Simulation summary

DFT-PBEsol gives Ir3Co [#12] a DOS near E_F (about ±0.4 eV) of 1.067 states/eV per atom, a spin polarization ratio near the Fermi energy of -11.86 % and a maximum atom-resolved spin moment of 1.505 μ_B. MACE-MPA-0 (machine-learned potential) gives PdAg8 [#139] an enthalpy of formation of -0.03 eV per atom. EAM (force field) predicts that a (0001)-oriented surface of Ti4Al3 [#176] (6.7 Å slab) has a surface energy per unit area of 1.07 J/m2. DFT-HSE06 predicts that tellurium at the copper position (Te_Cu) in stannite Cu2ZnGeS4 (1 in every 8 substituted) has a computed widest band gap in the vicinity of the Fermi level of 0.406 eV and a computed HOMO-LUMO gap of 0.000 eV. In experiments on undoped Cu2ZnGeS4 (stannite, I-42m), the band gap is 2.25 eV (300 K, direct). vdW-DF-cx predicts that a neutral missing arsenic atom (V_As) (site 1 of 2) in La4BiAs2Se [#10] (calculated in a cell of 32 atoms) has a DOS near E_F (about ±0.4 eV) of 0.448 states/eV per atom. DFT-r2SCAN predicts that Ag substituting for Rh in Mg3Rh2PdIn3 [P-62m] (1 in 6) has a DOS near E_F (about ±0.4 eV) of 0.412 states/eV per atom. PET-OMAD-S (machine-learned potential) gives W4Ru3Ir [Fmm2] an enthalpy of formation of -0.05 eV per atom. r²SCAN+D3(BJ)-ATM+SOC predicts that a (10-10)-oriented surface of WRh5 [#189] (16.3 Å slab) (remark: doubtful: it includes the strain energy of another functional's geometry) has a surface energy per unit area of 3.08 J/m2.